First-principles data

When CeO2PbPu (I4mm, tetragonal) is calculated with r2SCAN meta-GGA, the saturation magnetisation μ_0M_s is 0.60 T and the spin polarisation at the Fermi level is 84 %.
We ran r2SCAN meta-GGA on Rh4SnTiZn2 (P4/mmm, tetragonal) and found that its free-carrier plasma frequency is 3.83 eV, its root-mean-square Fermi velocity is 5.45 ×10⁵ m/s, its product of resistivity and mean free path is 19.9 ×10⁻¹⁶ Ω m², its ħω_p,min is 3.61 eV, its maximum plasma energy ħω_p is 4.22 eV and its ρ0λ along the best axis is 16.7 ×10⁻¹⁶ Ω m².
When ordered Ta0.5Nb0.5Ge2 (C2/m, monoclinic) is calculated with r2SCAN meta-GGA, the Bader partial charge averaged over Ta sites is 0.99 e, the Bader partial charge averaged over Nb sites is 0.96 e and the Bader partial charge averaged over Ge sites is -0.49 e.
We ran r²SCAN+rVV10 shifted to the HSE06 gap on Cs3Dy2YTe6 (C2/m) (remark: 4f levels left out) and found that its theoretical energy difference ΔE (absorption onset minus band gap) is 0.92 eV, its absorption threshold for vertical transitions at α = 10 μm⁻¹ is 2.91 eV, its direct-transition absorption coefficient α(589 nm) is 0.00 per μm and its ideal solar cell efficiency η (thickness L = 0.5 μm, direct absorption) is 4.3 %.
When CdCoDy4 (F-43m, cubic) is calculated with r2SCAN meta-GGA, the ħω_p (intraband, unscreened) is 1.77 eV, the lowest volume plasmon energy Ep is 12.33 eV, the solar-weighted absorptance of an optically thick sample is 41 %, the luminous transmittance of a 10 nm thick film is 21 % and the mean imaginary part of the interband dielectric function from 800 to 2500 nm is 42.
We ran r²SCAN+U on Ca2CoO6W (C2/m, monoclinic) and found that its E_f is -2.61 eV atom⁻¹.
We ran r²SCAN + SOC on Ba3Ga10GeO20 (C2/m, monoclinic) and found that its r²SCAN bandgap including SOC is 3.60 eV.
When WBe22 (Fd-3m) is calculated with r2SCAN meta-GGA, the ε′(633 nm) is 3.4 and the imaginary part of the relative permittivity at 633 nm is 31.
We ran r²SCAN + SOC on BiF6Rh (R-3, rhombohedral) and found that its spin-splitting energy ΔE (VB) is 0.00 meV, its coefficient α of the SOC-induced valence-band spin splitting is 0.00 eV Å, its spin splitting of the conduction band is 0.00 meV and its spin-splitting parameter α of the conduction band is 0.00 eV Å.
When V3Mn (Pm-3n) is calculated with r2SCAN meta-GGA, the dip position in the reflection spectrum is 420 nm and the R at the reflectance dip is 51 %.
When Ca2AuSi2 (C2/m) is calculated with r2SCAN meta-GGA, the worst-axis resistivity scaling figure of merit ρ0 × λ is 68.1 ×10⁻¹⁶ Ω m².
We ran r²SCAN + SOC on CaAu2(SO4)4 (C2/m) and found that its r²SCAN bandgap including SOC is 2.37 eV.
We ran HSE06 hybrid DFT on S8Ti5 (Pm, monoclinic) and found that its largest absolute integrated magnetization in any Ti atomic sphere is 0.85 μB.
We ran r²SCAN+rVV10 on C7H12O4 (P-1, triclinic) and found that its Bader partial charge averaged over C sites is 0.39 e, its Bader partial charge averaged over H sites is 0.19 e and its Bader partial charge averaged over O sites is -1.25 e.
When C7H6Cl3NO3 (P212121) is calculated with r²SCAN+rVV10, the volume is 11.4 A^3/atom.
When Al2Ni9W (P4/mmm, tetragonal) is calculated with r2SCAN meta-GGA, the NN Ni–Al separation is 2.46 Å, the distance between nearest nickel atoms is 2.50 Å and the NN W–Ni separation is 2.51 Å.
We ran r2SCAN meta-GGA on Ca2Au4Ga3Sb (P-4m2) and found that its occupation n_5s per Sb atom is 1.7, its Sb 5s-band center vs. EF (occupied states) is -9.65 eV, its occupation n_5p per Sb atom is 3.6 and its Sb 5p-band center vs. EF (occupied states) is -3.79 eV.
We ran HSE06 hybrid DFT on Ba2Sb4Sn2Sr (C2/m, monoclinic) and found that its theoretical VBM–CBM gap is 0.00 eV.
When B3ClLa2 (P-6m2, hexagonal) is calculated with r2SCAN meta-GGA, the E_f is -1.05 eV atom⁻¹.
We ran r²SCAN + SOC on BaTaVO6 (P3) and found that its spin-splitting energy ΔE (VB) is 9 meV, its coefficient α of the SOC-induced valence-band spin splitting is 0.15 eV Å and its spin splitting of the conduction band is 3 meV.
We ran r2SCAN meta-GGA on Rh3SbZn3 (R-3m, rhombohedral) and found that its interband part of Im ε(ω) at a photon energy of 0.5 eV is 45, its interband part of Im ε(ω) at a photon energy of 0.75 eV is 30, its interband part of Im ε(ω) at a photon energy of 1 eV is 38, its interband part of Im ε(ω) at a photon energy of 1.25 eV is 31, its interband part of Im ε(ω) at a photon energy of 1.5 eV is 31 and its interband part of Im ε(ω) at a photon energy of 2 eV is 19.
We ran r2SCAN meta-GGA on GePd2Sc2 (C2/c, monoclinic) and found that its free-carrier plasma frequency is 2.29 eV, its root-mean-square Fermi velocity is 2.88 ×10⁵ m/s, its product of resistivity and mean free path is 28.5 ×10⁻¹⁶ Ω m², its ħω_p,min is 1.99 eV, its maximum plasma energy ħω_p is 2.65 eV and its ρ0λ along the best axis is 22.1 ×10⁻¹⁶ Ω m².
We ran r²SCAN+rVV10 shifted to the HSE06 gap on face-centered cubic krypton and found that its absorption threshold for vertical transitions at α = 10 μm⁻¹ is 9.25 eV, its direct-transition absorption coefficient α(589 nm) is 0.00 per μm and its ideal solar cell efficiency η (thickness L = 0.5 μm, direct absorption) is 0.0 %.
We ran r2SCAN meta-GGA on AuNbNiZn (P4mm, tetragonal) and found that its size of the Ni NMR quadrupolar coupling CQ is 1.51 MHz, its highest-frequency Ni NQR line is 0.754 MHz, its EFG tensor eigenvalue Vzz for Zn is 0.07 ×10²¹ V/m², its η of the EFG at Zn is 0.00, its size of the Zn NMR quadrupolar coupling CQ is 0.200 MHz and its highest-frequency Zn NQR line is 0.060 MHz.
We ran r²SCAN + SOC on KN3O11U (C2/c, monoclinic) and found that its spin-splitting energy ΔE (VB) is 0.00 meV, its coefficient α of the SOC-induced valence-band spin splitting is 0.00 eV Å, its spin splitting of the conduction band is 0.00 meV and its spin-splitting parameter α of the conduction band is 0.00 eV Å.
When NiS5Y6 (C2/m, monoclinic) is calculated with r2SCAN meta-GGA, the worst-axis resistivity scaling figure of merit ρ0 × λ is 60.1 ×10⁻¹⁶ Ω m².
When Al5FePdSr (Imm2, orthorhombic) is calculated with r2SCAN meta-GGA, the compression modulus is 74 GPa.
We ran r2SCAN meta-GGA on Co3Sn2Y (P6/mmm, hexagonal) and found that its occupation n_4d per Y atom is 2.2, its Y 4d-band center vs. EF (occupied states) is -2.13 eV, its occupation n_3d per Co atom is 7.9, its Co 3d-band center vs. EF (occupied states) is -2.05 eV, its occupation n_5s per Sn atom is 1.3 and its Sn 5s-band center vs. EF (occupied states) is -8.42 eV.
We ran r²SCAN+U on AsCrO6Sr (P312, trigonal) and found that its saturation magnetisation μ_0M_s is 0.10 T.
We ran r²SCAN+U on MgMnO2 (Fd-3m) and found that its VB1–VB2 splitting in the spin channel of the VBM is 0.00 eV.
When BiBO3 (R-3c) is calculated with r2SCAN meta-GGA, the occupation n_2p per O atom is 5.0 and the occupied O 2p band center relative to the valence band maximum is -4.01 eV.
When Ba2RuCuN (P4/mmm) is calculated with r²SCAN+rVV10, the CIELAB lightness L* is 75, the color coordinate a* is 0.00, the CIE b* is 2 and the CIELAB chroma is 2.